Relaxed structures from a DFT study of Ni on B's site in BAs (F-43m)

They can include metastable forms and reference structures, such as a clean host or a free molecule. Learned potentials proposed many of the starting structures, and made any amorphous part.

A periodic cell (As128B127Ni, net moment 3 μB), relaxed in DD-r2SCAN (10.7% exact exchange):
256
Lattice="-9.5466 9.5466 9.5466 9.5466 -9.5466 9.5466 9.5466 9.5466 -9.5466" pbc="T T T"
As 8.262 8.263 -8.262
B 9.542 7.13 -7.13
B 7.13 9.542 -7.13
As 8.35 5.944 -5.944
As 5.943 8.35 -5.944
B 4.771 4.771 -4.771
B 9.546 4.759 -4.759
B 7.156 7.157 -4.767
B 4.759 9.546 -4.759
As 3.577 3.578 -3.578
As 8.352 3.572 -3.572
As 13.121 3.583 -3.583
As 5.963 5.964 -3.575
As 10.738 5.966 -3.578
As 3.572 8.353 -3.572
As 8.352 8.352 -3.578
As 5.965 10.738 -3.578
As 3.582 13.122 -3.583
B 4.774 2.386 -2.385
B 9.546 2.382 -2.382
B 14.313 2.39 -2.39
B 2.385 4.774 -2.385
B 7.16 4.772 -2.384
B 11.93 4.775 -2.386
B 4.771 7.161 -2.384
B 9.546 7.16 -2.386
B 2.382 9.547 -2.382
B 7.159 9.546 -2.386
B 4.774 11.931 -2.386
B 2.389 14.314 -2.39
As 3.582 1.192 -1.192
As 8.353 1.192 -1.191
As 13.124 1.194 -1.194
As 1.191 3.582 -1.192
As 5.968 3.581 -1.192
As 10.739 3.58 -1.193
As 3.58 5.968 -1.192
As 8.353 5.967 -1.192
As 1.191 8.353 -1.191
As 5.966 8.354 -1.192
As 3.579 10.739 -1.193
As 1.194 13.125 -1.194
Ni -0.001 0 0
B 4.776 0 0
B 9.546 0 0
B 14.317 0 0
B 2.416 2.416 0.005
B 7.16 2.387 0.001
B 11.932 2.387 0
B -0.001 4.776 0
B 4.787 4.787 0
B 9.546 4.773 0
B 2.386 7.161 0.001
B 7.164 7.164 0
B -0.001 9.547 0
B 4.773 9.547 0
B 2.386 11.933 0
B -0.001 14.317 0
As 3.582 -1.192 1.192
As 8.353 -1.192 1.192
As 13.124 -1.194 1.194
As 5.968 1.194 1.194
As 10.739 1.192 1.192
As 15.511 1.192 1.192
As -1.192 3.582 1.192
As 3.602 3.603 1.197
As 8.353 3.58 1.193
As 13.124 3.581 1.192
As 1.194 5.968 1.194
As 5.974 5.974 1.194
As 10.739 5.967 1.193
As -1.192 8.353 1.192
As 3.579 8.354 1.193
As 8.354 8.355 1.194
As 1.191 10.74 1.192
As 5.966 10.739 1.193
As -1.195 13.125 1.194
As 3.58 13.125 1.192
As 1.191 15.511 1.192
As 1.283 1.284 1.284
B 4.774 -2.386 2.386
B 9.546 -2.382 2.383
B 14.313 -2.39 2.39
B 2.416 0.004 2.417
B 7.16 0.001 2.387
B 11.932 -0.001 2.387
B 0.004 2.416 2.417
B 4.779 2.39 2.39
B 9.546 2.382 2.383
B 14.318 2.385 2.386
B -2.386 4.774 2.386
B 2.389 4.779 2.39
B 7.162 4.775 2.386
B 11.932 4.772 2.385
B 0 7.161 2.387
B 4.774 7.162 2.386
B 9.547 7.16 2.386
B -2.383 9.547 2.383
B 2.382 9.547 2.383
B 7.159 9.547 2.386
B -0.001 11.933 2.387
B 4.771 11.933 2.385
B -2.39 14.314 2.39
B 2.385 14.319 2.386
As 3.577 -3.578 3.578
As 8.352 -3.572 3.572
As 13.121 -3.583 3.583
As 1.191 -1.192 3.582
As 5.968 -1.192 3.581
As 10.739 -1.193 3.58
As -1.192 1.192 3.582
As 3.602 1.197 3.603
As 8.353 1.193 3.58
As 13.124 1.192 3.581
As -3.578 3.578 3.578
As 1.196 3.603 3.603
As 5.971 3.583 3.583
As 10.74 3.572 3.572
As -1.192 5.968 3.581
As 3.582 5.971 3.583
As 8.354 5.966 3.579
As -3.573 8.353 3.572
As 1.192 8.354 3.58
As 5.965 8.355 3.579
As -1.193 10.739 3.58
As 3.572 10.74 3.572
As -3.583 13.122 3.583
As 1.191 13.125 3.581
B 4.771 -4.771 4.772
B 9.546 -4.759 4.759
B 2.385 -2.385 4.775
B 7.16 -2.384 4.772
B 11.93 -2.386 4.775
B -0.001 0 4.776
B 4.787 0 4.788
B 9.546 0 4.774
B -2.386 2.386 4.775
B 2.389 2.39 4.78
B 7.162 2.386 4.775
B 11.932 2.384 4.772
B -4.772 4.771 4.772
B 0 4.787 4.788
B 4.775 4.775 4.775
B 9.546 4.759 4.759
B -2.385 7.161 4.772
B 2.385 7.162 4.775
B 7.161 7.161 4.772
B -4.76 9.546 4.759
B -0.001 9.547 4.774
B 4.759 9.547 4.759
B -2.387 11.931 4.775
B 2.384 11.933 4.772
As 8.35 -5.944 5.944
As 10.743 5.944 5.944
As -5.944 8.35 5.944
As 5.943 10.743 5.944
As 5.963 -3.575 5.964
As 10.738 -3.578 5.966
As 3.58 -1.192 5.968
As 8.353 -1.193 5.967
As 1.194 1.194 5.968
As 5.974 1.194 5.975
As 10.739 1.193 5.967
As -1.192 3.581 5.968
As 3.582 3.583 5.972
As 8.354 3.578 5.966
As -3.576 5.964 5.964
As 1.193 5.974 5.975
As 5.968 5.969 5.969
As -1.193 8.354 5.967
As 3.578 8.355 5.966
As 8.354 8.355 5.965
As -3.579 10.738 5.966
As 1.192 10.739 5.967
B 9.542 -7.13 7.131
B 9.55 7.13 7.131
B -7.131 9.542 7.131
B 7.13 9.551 7.131
B 7.156 -4.767 7.157
B 4.771 -2.384 7.161
B 9.546 -2.386 7.16
B 2.386 0.001 7.161
B 7.164 0 7.165
B 0 2.387 7.161
B 4.774 2.386 7.162
B 9.547 2.386 7.16
B -2.385 4.772 7.161
B 2.385 4.775 7.162
B 7.161 4.772 7.161
B -4.768 7.157 7.157
B -0.001 7.164 7.165
B 4.772 7.161 7.161
B -2.386 9.546 7.16
B 2.385 9.547 7.16
As 8.262 -8.263 8.263
As -8.263 8.263 8.263
As 5.943 -5.944 8.35
As 3.572 -3.572 8.353
As 8.352 -3.578 8.353
As 1.191 -1.192 8.353
As 5.966 -1.193 8.354
As -1.192 1.192 8.353
As 3.579 1.193 8.354
As 8.355 1.193 8.355
As -3.573 3.572 8.353
As 1.192 3.58 8.354
As 5.965 3.578 8.355
As -5.944 5.944 8.35
As -1.193 5.967 8.354
As 3.578 5.966 8.355
As 8.354 5.964 8.355
As -3.579 8.352 8.353
As 1.193 8.355 8.355
As 5.964 8.355 8.355
B 7.13 -7.13 9.543
B 4.759 -4.759 9.547
B 2.382 -2.382 9.547
B 7.159 -2.386 9.546
B -0.001 0 9.547
B 4.773 0 9.547
B -2.383 2.382 9.547
B 2.382 2.382 9.547
B 7.159 2.386 9.547
B -4.76 4.759 9.547
B -0.001 4.773 9.547
B 4.759 4.759 9.547
B -7.131 7.13 9.543
B -2.386 7.16 9.546
B 2.385 7.16 9.547
B 7.13 7.13 9.551
As 5.965 -3.578 10.739
As 3.579 -1.193 10.739
As 1.191 1.192 10.74
As 5.966 1.193 10.74
As -1.193 3.58 10.739
As 3.572 3.572 10.741
As 5.943 5.944 10.743
As -3.579 5.966 10.739
As 1.192 5.967 10.74
B 4.774 -2.386 11.931
B 2.386 -0.001 11.933
B -0.001 2.387 11.933
B 4.771 2.384 11.933
B -2.387 4.775 11.931
B 2.384 4.772 11.933
As 3.582 -3.583 13.122
As 1.194 -1.194 13.125
As -1.195 1.194 13.125
As 3.58 1.192 13.125
As -3.583 3.583 13.122
As 1.191 3.581 13.125
B 2.389 -2.39 14.314
B -0.001 0 14.317
B -2.39 2.39 14.314
B 2.385 2.385 14.319
As 1.191 1.192 15.511

A periodic cell (As128B127Ni, charge -1, net moment 2 μB), relaxed in DD-r2SCAN (10.7% exact exchange):
256
Lattice="-9.5466 9.5466 9.5466 9.5466 -9.5466 9.5466 9.5466 9.5466 -9.5466" pbc="T T T"
B 4.769 4.77 -4.77
B 7.153 7.154 -4.769
As 3.577 3.578 -3.576
As 8.353 3.57 -3.571
As 13.123 3.582 -3.582
As 5.963 5.964 -3.576
As 10.737 5.968 -3.585
As 3.569 8.354 -3.571
As 8.353 8.353 -3.586
As 5.968 10.738 -3.585
As 3.582 13.124 -3.582
B 4.777 2.386 -2.385
B 9.546 2.381 -2.381
B 14.316 2.39 -2.389
B 2.386 4.778 -2.385
B 7.162 4.772 -2.385
B 11.93 4.777 -2.39
B 4.772 7.163 -2.385
B 9.546 7.162 -2.391
B 2.38 9.546 -2.381
B 7.161 9.547 -2.391
B 4.777 11.931 -2.39
B 2.389 14.316 -2.389
As 3.583 1.2 -1.191
As 8.353 1.191 -1.19
As 13.126 1.194 -1.193
As 1.199 3.584 -1.191
As 5.971 3.585 -1.191
As 10.739 3.581 -1.194
As 3.585 5.972 -1.191
As 8.356 5.97 -1.195
As 1.19 8.354 -1.19
As 5.969 8.356 -1.195
As 3.58 10.74 -1.194
As 1.193 13.126 -1.193
B 4.776 0.004 -0.001
B 9.546 0 0.002
B 7.162 2.388 0.001
B 11.933 2.387 -0.001
B 2.463 2.464 0.009
B 0.003 4.776 -0.001
B 4.807 4.808 0.004
B 9.547 4.775 -0.001
B 2.388 7.163 0.001
B 7.172 7.172 0
B -0.001 9.547 0.002
B 4.775 9.548 -0.001
B 2.387 11.933 -0.001
Ni -0.001 0 0.143
As 3.577 -1.187 1.189
As 8.352 -1.193 1.192
As 5.968 1.196 1.194
As 10.74 1.192 1.192
As 15.515 1.187 1.189
As -1.188 3.578 1.189
As 3.631 3.631 1.194
As 8.355 3.582 1.193
As 13.126 3.58 1.192
As 1.196 5.969 1.194
As 5.987 5.988 1.194
As 10.74 5.968 1.194
As -1.193 8.353 1.192
As 3.581 8.356 1.193
As 8.358 8.359 1.195
As 1.192 10.74 1.192
As 5.967 10.74 1.194
As 3.58 13.127 1.192
As 1.186 15.516 1.189
As 1.342 1.342 1.254
B 4.771 -2.382 2.381
B 9.545 -2.384 2.383
B 2.424 0.028 2.407
B 7.16 0.001 2.386
B 11.932 -0.001 2.386
B 16.668 -0.028 2.407
B 0.028 2.424 2.407
B 4.786 2.398 2.391
B 9.547 2.384 2.383
B 14.321 2.382 2.381
B -2.382 4.772 2.381
B 2.397 4.786 2.391
B 7.167 4.78 2.388
B 11.933 4.772 2.385
B 0 7.161 2.386
B 4.779 7.167 2.388
B 9.549 7.162 2.388
B -2.384 9.545 2.383
B 2.383 9.548 2.383
B 7.161 9.549 2.388
B -0.002 11.932 2.386
B 4.771 11.934 2.385
B 2.381 14.321 2.381
B -0.029 16.669 2.407
As 8.352 -3.574 3.574
As 13.117 -3.585 3.584
As 1.183 -1.184 3.557
As 5.967 -1.191 3.58
As 10.738 -1.193 3.579
As 15.484 -1.198 3.603
As -1.185 1.184 3.557
As 3.608 1.198 3.603
As 8.354 1.193 3.579
As 13.125 1.191 3.58
As 1.197 3.608 3.603
As 5.975 3.585 3.584
As 10.74 3.574 3.574
As -1.192 5.967 3.58
As 3.585 5.976 3.584
As 8.357 5.968 3.583
As -3.575 8.353 3.574
As 1.192 8.354 3.579
As 5.968 8.357 3.583
As -1.194 10.739 3.579
As 3.573 10.74 3.574
As -3.586 13.117 3.584
As 1.191 13.126 3.58
As -1.198 15.485 3.603
B 4.769 -4.77 4.77
B 9.542 -4.762 4.764
B 2.378 -2.378 4.76
B 7.159 -2.384 4.771
B 11.928 -2.387 4.776
B -0.001 0 4.764
B 4.791 0.005 4.789
B 9.546 0 4.773
B 14.301 -0.005 4.789
B -2.379 2.378 4.76
B 2.392 2.393 4.777
B 7.164 2.387 4.776
B 11.933 2.384 4.771
B -4.77 4.769 4.77
B 0.004 4.791 4.789
B 4.777 4.777 4.776
B 9.55 4.762 4.764
B -2.385 7.16 4.771
B 2.386 7.165 4.776
B 7.163 7.164 4.777
B -4.763 9.542 4.764
B -0.001 9.547 4.773
B 4.762 9.551 4.764
B -2.387 11.928 4.776
B 2.384 11.934 4.771
B -0.005 14.302 4.789
As 8.355 -5.951 5.955
As 5.964 -3.577 5.964
As 10.737 -3.578 5.967
As 3.578 -1.191 5.961
As 8.353 -1.193 5.967
As 1.193 1.193 5.961
As 5.976 1.193 5.976
As 10.739 1.193 5.967
As -1.192 3.578 5.961
As 3.582 3.583 5.971
As 8.355 3.578 5.967
As -3.578 5.964 5.964
As 1.192 5.977 5.976
As 5.968 5.969 5.97
As 10.737 5.951 5.955
As -5.951 8.356 5.955
As -1.194 8.354 5.967
As 3.578 8.355 5.967
As 8.354 8.355 5.975
As -3.579 10.738 5.967
As 1.192 10.74 5.967
As 5.95 10.738 5.955
B 9.535 -7.14 7.146
B 9.557 7.14 7.146
B -7.14 9.536 7.146
B 7.139 9.557 7.146
B 7.156 -4.769 7.158
B 4.769 -2.384 7.157
B 9.545 -2.386 7.161
B 2.384 0 7.156
B 7.165 0 7.166
B -0.001 2.385 7.156
B 4.774 2.384 7.162
B 9.547 2.386 7.161
B -2.385 4.769 7.157
B 2.383 4.774 7.162
B 7.16 4.769 7.162
B -4.77 7.157 7.158
B 0 7.166 7.166
B 4.768 7.16 7.162
B -2.386 9.545 7.161
B 2.385 9.548 7.161
As 5.951 -5.952 8.355
As 3.573 -3.573 8.352
As 8.352 -3.58 8.353
As 1.191 -1.191 8.351
As 5.965 -1.193 8.352
As -1.192 1.191 8.351
As 3.576 1.19 8.352
As 8.355 1.193 8.357
As -3.574 3.573 8.352
As 1.19 3.577 8.352
As 5.961 3.575 8.356
As -5.953 5.952 8.355
As -1.194 5.966 8.352
As 3.574 5.961 8.356
As 8.346 5.963 8.356
As 5.962 8.347 8.356
As -3.58 8.353 8.353
As 1.192 8.356 8.357
B 7.143 -7.144 9.532
B 4.762 -4.762 9.543
B 2.382 -2.383 9.545
B 7.159 -2.387 9.545
B -0.001 0 9.546
B 4.771 -0.002 9.546
B -2.383 2.382 9.545
B 2.373 2.374 9.547
B 7.158 2.384 9.548
B -4.763 4.762 9.543
B -0.002 4.771 9.546
B 9.542 4.77 9.546
B -7.144 7.144 9.532
B -2.387 7.159 9.545
B 2.383 7.158 9.548
B 4.77 9.543 9.546
B 4.738 4.739 9.55
B 7.082 7.083 9.556
As 5.965 -3.58 10.738
As 3.578 -1.194 10.74
As 1.187 1.188 10.741
As 5.964 1.191 10.74
As -1.194 3.579 10.74
As 3.558 3.559 10.741
As 8.35 3.578 10.741
As 5.915 5.915 10.74
As -3.581 5.966 10.738
As 1.19 5.965 10.74
As 3.577 8.35 10.741
As 8.204 8.204 10.801
B 4.774 -2.387 11.932
B 2.384 -0.003 11.935
B -0.003 2.385 11.935
B 4.766 2.379 11.935
B -2.388 4.775 11.932
B 2.379 4.767 11.935
B 7.148 4.76 11.938
B 4.76 7.149 11.938
As 5.97 -5.971 13.12
As 3.581 -3.582 13.126
As 1.193 -1.194 13.131
As -1.194 1.194 13.131
As 3.578 1.189 13.129
As -3.582 3.582 13.126
As 1.189 3.578 13.129
As -5.971 5.971 13.12
B 2.389 -2.389 14.321
B -0.001 0 14.325
B -2.39 2.389 14.321
B 2.382 2.383 14.324
As 1.192 1.192 15.522
As 1.239 -1.239 17.846
As -1.24 1.239 17.846

A periodic cell (As128B127Ni, charge -2, net moment 1 μB), relaxed in DD-r2SCAN (10.7% exact exchange):
256
Lattice="-9.5466 9.5466 9.5466 9.5466 -9.5466 9.5466 9.5466 9.5466 -9.5466" pbc="T T T"
As 8.281 8.282 -8.236
B 9.517 7.12 -7.113
B 7.119 9.518 -7.113
As 10.733 8.353 -5.975
As 8.353 10.734 -5.975
As 8.353 5.934 -5.932
As 5.934 8.354 -5.932
B 4.767 4.768 -4.767
B 7.151 7.152 -4.763
B 9.545 9.545 -4.775
B 9.538 4.749 -4.748
B 4.748 9.539 -4.748
As 3.574 3.575 -3.574
As 8.353 3.565 -3.564
As 13.12 3.584 -3.583
As 5.962 5.962 -3.572
As 10.735 5.966 -3.58
As 3.565 8.353 -3.564
As 8.351 8.352 -3.581
As 5.965 10.736 -3.58
As 3.584 13.121 -3.583
B 4.77 2.38 -2.38
B 9.545 2.378 -2.377
B 14.313 2.396 -2.392
B 2.379 4.77 -2.38
B 7.157 4.768 -2.38
B 11.928 4.778 -2.387
B 4.767 7.158 -2.38
B 9.543 7.16 -2.386
B 2.377 9.545 -2.377
B 7.16 9.544 -2.386
B 4.777 11.928 -2.387
B 2.395 14.313 -2.392
As 8.352 1.189 -1.189
As 13.13 1.194 -1.193
As 5.964 3.578 -1.19
As 10.739 3.579 -1.192
As 3.578 5.964 -1.19
As 8.352 5.967 -1.192
As 1.188 8.353 -1.189
As 5.966 8.353 -1.192
As 3.578 10.74 -1.192
As 1.194 13.131 -1.193
B 9.547 -0.001 -0.001
B 14.325 0.002 0.002
B 2.395 2.395 0.021
B 7.158 2.386 0.003
B 11.934 2.386 -0.001
B 4.782 4.783 0.007
B 9.546 4.773 0.001
B 2.385 7.159 0.003
B 7.163 7.164 0.003
B -0.001 9.547 -0.001
B 4.773 9.546 0.001
B 9.545 9.546 0.001
B 2.385 11.935 -0.001
B 0.002 14.326 0.002
As 8.352 -1.189 1.189
As 13.13 -1.193 1.195
As 1.213 1.213 1.214
As 5.962 1.193 1.193
As 10.741 1.19 1.191
As 15.528 1.189 1.19
As 3.589 3.59 1.189
As 8.353 3.58 1.195
As 13.128 3.581 1.191
As 1.193 5.963 1.193
As 5.972 5.973 1.195
As 10.739 5.968 1.194
As -1.19 8.353 1.189
As 3.579 8.353 1.195
As 8.354 8.355 1.196
As 1.19 10.741 1.191
As 5.967 10.739 1.194
As -1.194 13.131 1.195
As 3.58 13.128 1.191
As 1.189 15.529 1.19
B 4.77 -2.38 2.38
B 9.545 -2.377 2.378
B 14.313 -2.392 2.396
B 2.395 0.02 2.396
B 7.158 0.003 2.386
B 11.934 -0.001 2.386
B 0.02 2.395 2.396
B 4.773 2.39 2.39
B 9.548 2.381 2.381
B 14.325 2.379 2.379
B -2.381 4.77 2.38
B 2.389 4.774 2.39
B 7.162 4.777 2.39
B 11.934 4.769 2.383
B 0.002 7.159 2.386
B 4.776 7.163 2.39
B 9.548 7.161 2.389
B -2.378 9.545 2.378
B 2.38 9.548 2.381
B 7.16 9.548 2.389
B -0.002 11.935 2.386
B 4.769 11.935 2.383
B -2.393 14.313 2.396
B 2.378 14.326 2.379
As 3.574 -3.574 3.575
As 8.353 -3.565 3.565
As 13.12 -3.583 3.584
As 5.964 -1.19 3.579
As 10.739 -1.192 3.579
As 3.589 1.188 3.59
As 8.353 1.194 3.58
As 13.128 1.19 3.581
As -3.575 3.575 3.575
As 1.188 3.59 3.59
As 5.968 3.582 3.582
As 10.74 3.57 3.571
As -1.19 5.964 3.579
As 3.582 5.968 3.582
As 8.356 5.968 3.585
As -3.565 8.353 3.565
As 1.194 8.353 3.58
As 5.967 8.356 3.585
As -1.193 10.74 3.579
As 3.57 10.74 3.57
As -3.584 13.121 3.584
As 1.19 13.128 3.581
B 9.538 -4.748 4.749
B -4.749 9.539 4.749
B 4.767 -4.768 4.768
B 2.379 -2.38 4.771
B 7.157 -2.38 4.768
B 11.928 -2.387 4.778
B 4.782 0.007 4.783
B 9.546 0.001 4.774
B -2.381 2.38 4.771
B 2.389 2.39 4.774
B 7.162 2.39 4.777
B 11.934 2.382 4.77
B -4.768 4.768 4.768
B 0.006 4.783 4.783
B 4.778 4.779 4.779
B 9.554 4.758 4.758
B -2.381 7.158 4.768
B 2.389 7.163 4.777
B 7.17 7.171 4.784
B 0.001 9.546 4.774
B 4.757 9.555 4.758
B -2.388 11.928 4.778
B 2.382 11.935 4.77
As 8.353 -5.933 5.935
As 10.742 5.947 5.947
As -5.933 8.354 5.935
As 5.946 10.742 5.947
As 5.962 -3.572 5.962
As 10.735 -3.58 5.966
As 3.578 -1.19 5.965
As 8.352 -1.192 5.967
As 1.193 1.193 5.963
As 5.972 1.194 5.973
As 10.739 1.194 5.968
As -1.19 3.578 5.965
As 3.582 3.582 5.968
As 8.356 3.584 5.968
As -3.573 5.962 5.962
As 1.194 5.973 5.973
As 5.973 5.974 5.974
As -1.193 8.353 5.967
As 3.584 8.356 5.968
As 8.363 8.364 5.986
As -3.581 10.736 5.966
As 1.193 10.739 5.968
B 9.517 -7.113 7.12
B 9.584 7.141 7.141
B -7.114 9.518 7.12
B 7.14 9.584 7.141
B 7.151 -4.764 7.152
B 4.768 -2.38 7.158
B 9.544 -2.386 7.161
B 2.385 0.003 7.159
B 7.163 0.003 7.164
B 0.002 2.386 7.159
B 4.776 2.39 7.163
B 9.548 2.389 7.161
B -2.381 4.768 7.158
B 2.389 4.777 7.163
B 7.17 4.784 7.171
B -4.764 7.152 7.152
B 0.002 7.164 7.164
B 4.783 7.171 7.171
B -2.387 9.544 7.161
B 2.389 9.548 7.161
As 8.281 -8.236 8.282
As -8.237 8.282 8.282
As 10.733 -5.976 8.353
As 5.934 -5.933 8.354
As 3.565 -3.565 8.353
As 8.351 -3.582 8.352
As 1.188 -1.189 8.353
As 5.966 -1.192 8.353
As -1.19 1.189 8.353
As 3.579 1.194 8.353
As 8.354 1.196 8.355
As -3.565 3.565 8.353
As 1.194 3.58 8.353
As 5.967 3.584 8.356
As -5.933 5.934 8.354
As -1.193 5.967 8.353
As 3.584 5.968 8.356
As 8.363 5.986 8.364
As -3.582 8.352 8.352
As 1.195 8.355 8.355
As 5.986 8.364 8.364
As -5.976 10.734 8.353
B 7.119 -7.113 9.518
B 9.545 -4.776 9.546
B 4.748 -4.748 9.539
B 2.377 -2.377 9.546
B 7.16 -2.386 9.544
B 4.773 0.001 9.547
B -2.378 2.378 9.546
B 2.38 2.381 9.549
B 7.16 2.389 9.548
B -4.749 4.749 9.539
B 0.001 4.773 9.547
B -7.114 7.12 9.518
B -2.387 7.16 9.544
B 2.389 7.161 9.548
B -4.776 9.545 9.546
Ni 9.477 9.478 9.478
B 4.757 4.758 9.555
B 7.14 7.141 9.585
As 8.353 -5.976 10.734
As 5.965 -3.58 10.736
As 3.578 -1.192 10.74
As 1.19 1.19 10.742
As 5.967 1.194 10.74
As -1.193 3.579 10.74
As 3.57 3.57 10.741
As 5.946 5.947 10.742
As -3.581 5.966 10.736
As 1.193 5.968 10.74
As -5.976 8.353 10.734
B 4.777 -2.387 11.928
B 2.385 -0.001 11.935
B -0.002 2.386 11.935
B 4.769 2.382 11.935
B -2.388 4.778 11.928
B 2.382 4.769 11.935
As 3.584 -3.583 13.121
As 1.194 -1.193 13.131
As -1.194 1.194 13.131
As 3.58 1.19 13.128
As -3.584 3.584 13.121
As 1.19 3.581 13.128
B 2.395 -2.392 14.314
B 0.002 0.002 14.326
B -2.393 2.396 14.314
B 2.378 2.379 14.326
As 1.189 1.189 15.529
